Calculations on Zr2Pt2TeS2Se5 (space group Pm) with hybrid DFT (HSE06) (remark: doubtful: it includes the strain energy of another functional's geometry) yield an energy of mixing ΔE_mix (reference states: Zr2Pt2S3Se5 and Zr2Pt2Te3Se5, both in space group Pm) of 74.77 meV per atom.